N (Pa-3): theory against experiment

Lattice constant a. Calculations give 5.406 Å with r²SCAN+D3(BJ). Measurements give 5.67 Å (α, cubic).

Density. Calculations give 1.178 g/cm³ with r²SCAN+D3(BJ). Measurements give 1.03 g/cm³ (cubic, 20 K) and 1.026 g/cm³ (solid, solid at low temperature).